With HSE, we obtain for a (110)-oriented surface of RhIrMnHf (F-43m) (8.9 Å thick layer) a N(E) within ~0.2 eV of EF of 0.382 states/eV per atom, a spin polarisation of the electronic states near the Fermi level of -17.01 % and a highest spin moment of any atom of 4.407 Bohr magnetons.
With MS1, we obtain for CoHfGe (Pnma) a N(E) within ~0.4 eV of EF of 0.647 states/eV per atom.
Calculations on Al₂In₃NP₄ (Cm) with DFT-LDA yield a mh* (harmonic average over directions) of 0.152 m0.
With r²SCAN+SOC, we obtain for a (110)-oriented surface of YLaCa₂ (P4mm) (5.3 Å thick layer) (remark: doubtful) a N(E) within ~0.2 eV of EF of 1.550 states/eV per atom.
Calculations on Au_Sn in CrZnSnSe₄ (Imma) (substitution level 1/4) with HSE03 yield a total spin moment per cell of 10.94 Bohr magnetons and a highest spin moment of any atom of 3.188 Bohr magnetons.
With rVV10, we obtain for V_Te× in WSeTe (Pmmn) (24-atom simulation cell, with respect to the elemental phases) an energy of formation of 2.59 eV.
With DFT-LDA, we obtain for K₆O₂Se (P-31m) a CBM effective mass of 0.34 m0.
With HSE06+D3(BJ), we obtain for Be_In (3-fold site) in In₃Se₄ (R-3m) (substitution level 1/12) (remark: doubtful) a substitution energy of -0.06 eV.
With r²SCAN+SOC, we obtain for Rh₈AgW₃ (P-1) (mid pair) (remark: doubtful: it includes the strain energy of another functional's geometry) a pair association energy (negative favors association) of -0.104 eV.
With vdW-DF3-opt2, we obtain for Li_Cu (next to 4 Al and 4 Cu) in β1-AlCu₃ (Fm-3m) (4.17% Li substitution) a N(E) within ~0.4 eV of EF of 0.274 states/eV per atom.
With WC, we obtain for Au₂RhNb₂ (Immm) a calculated band gap of 0.00 eV.
Calculations on SbSe2 (C2/m) with rev-vdW-DF2 yield a calculated widest band gap in the vicinity of the Fermi level of 0.525 eV and a calculated gap between the highest occupied and lowest unoccupied levels of 0.525 eV.
With HSE, we obtain for Au substituting for Ag (site 1 of 3) in Ag5In3 (Cmmm) (1 in 20) a substitution energy of -0.20 eV.
With PET-MAD-S 1.6 (machine-learned potential), we obtain for a (101)-oriented surface of CuSr₂ (I4/mcm) (12.9 Å thick layer) a surface formation energy of 0.41 J m⁻².
With HSE, we obtain for the (0001) surface of TaSn2 (P6422) (9.8 Å film) (remark: doubtful: it includes the strain energy of another functional's geometry) a surface formation energy of 1.44 J m⁻².
With GGA-PBEsol, we obtain for a (110)-oriented surface of RhLaCa₂ (Cmcm) (3.7 Å thick layer) a surface formation energy of 0.83 J m⁻².
With HISS, we obtain for Ir₅Ru₄ (I4/mmm) a N(E) within ~0.4 eV of EF of 0.690 states/eV per atom.
With HSE, we obtain for V_K× in CuBaK₂N₆O₁₂ (Fmmm) (44-atom simulation cell, with respect to the elemental phases) (remark: doubtful: it includes the strain energy of another functional's geometry) an energy of formation of 4.25 eV.
Calculations on Lu_Ca in AlCa₃Na₃Sb₄ (P6₃mc) (substitution level 1/12) with HSE yield a calculated widest band gap in the vicinity of the Fermi level of 0.671 eV and a calculated gap between the highest occupied and lowest unoccupied levels of 0.000 eV.
Calculations on Sb substituting for Al in ZnAl2O4 spinel (Fd-3m) (1 in 16) with HSE yield a calculated widest band gap in the vicinity of the Fermi level of 3.281 eV and a calculated gap between the highest occupied and lowest unoccupied levels of 3.281 eV.
With r²SCAN, we obtain for As_Nb in Cr3Si-type triniobium aluminide (substitution level 1/24) a N(E) within ~0.4 eV of EF of 0.963 states/eV per atom.
With r²SCAN+D3(BJ), we obtain for V_S× (site 6 of 7) in W₃TaS₇Se (Pm) (24-site supercell) an average outward movement of the atoms coordinating the defect site of -0.035 Å and a maximum host-atom displacement Δr_max of 0.043 Å.
With Stillinger-Weber (force field), we obtain for ordered CdTe₀.₃₇₅Se₀.₅S₀.₁₂₅ (P3m1) a bulk elastic modulus of 49 GPa.
Calculations on Pd_Pt (8-fold site) in Pt₂Te (C2/m) (substitution level 1/24) with MGGAC yield a N(E) within ~0.4 eV of EF of 0.416 states/eV per atom.
With MACE-MPA-0 (machine-learned potential), we obtain for YLaSi₂ (Amm2) a bulk elastic modulus of 69 GPa.
Calculations on TlSbF6 (C2/m) with HSE (remark: doubtful) yield a CBM effective mass of 0.92 m0.
Calculations on a nanosheet of Sn₂TeS₆ (P-31m) (1 layer thick) with revTPSS yield a CBM depth below vacuum of 4.88 eV.
Calculations on ordered Na₀.₂₅Li₀.₇₅TiIrSn (P-43m) with DFT-LDA yield a calculated band gap of 0.92 eV.
Calculations on Ta_Ti in MoTiHfSi₆ (P2) (substitution level 1/4) with optPBE-vdW (remark: doubtful: it includes the strain energy of another functional's geometry) yield a substitution energy of 0.30 eV.
With GGA-PBEsol, we obtain for Al_Ta× (next to 3 Al, 3 Fe, 9 Mn and 1 Ta) in AlFeMn₇Ta₃ (P3m1) (36-atom simulation cell, with respect to the elemental phases) an energy of formation of 0.58 eV.
With mBEEF, we obtain for As substituting for P (site 2 of 2) in LiTiP2O7 (P21) (1 in 8) a total spin moment per cell of 2 Bohr magnetons and a highest spin moment of any atom of 0.955 Bohr magnetons.
Calculations on CaRu2S4O2 (C2) with r²SCAN yield a N(E) within ~0.4 eV of EF of 0.598 states/eV per atom.